Simulation summary

| formula | symmetry | theory | ΔHf [eV per atom] | measured |
|---|---|---|---|---|
| trigonal magnesium antimonide | - | r2SCANh | -0.53 | formation enthalpy -68 kcal/mol |
| triclinic Cs4Bi2O5 | P-1 | r2SCAN+rVV10 | -1.50 | - |
| zeta-Cu10Sb3 | - | r²SCAN | 0.09 | - |
| Cd2(CO3)F2 | Pbcn | HSE | -1.71 | - |
| orthorhombic RuIrSn8 | C222 | r²SCAN | -0.08 | - |
| orthorhombic CsAgHfS3 | Cmcm | HSE | -1.28 | - |
| PtGe2Te2I2Br2 | P-3m1 | rev-vdW-DF2 | -0.41 | - |
| Pr2CoRu3Si4 | P-4m2 | r²SCAN | -0.85 | - |